Computed values

crystal; space group; functional; result
Zr3VP4; P3m1; HSE06; ΔEf -1.33 eV/atom
K6B2As3P; P1; PBEsol; "hole effective mass (harmonic mean over directions) 1.018 mₑ; isotropic shear modulus μ (Hill approximation) 7.80 GPa; modulus of elasticity (Hill average) 20.54 GPa; largest normal-mode wavenumber at the simulation cell's Brillouin-zone center 1048 1/cm; mixing enthalpy with respect to C2/c K3BP2 and C2/c K3BAs2 0.276 meV/atom; Hill-averaged Poisson ratio 0.316"
Al3AsSb2; Pmm2; PBEsol; "hole effective mass (harmonic mean over directions) 0.297 mₑ; isotropic shear modulus μ (Hill approximation) 31.85 GPa; modulus of elasticity (Hill average) 80.93 GPa; Hill-averaged Poisson ratio 0.271; theoretical Vickers hardness (Hv, empirical model) 4.809 GPa"
Sr2Ga2Al2Te5S3; P1; PET-MAD-S 1.6 (machine-learned potential); compression modulus 27 GPa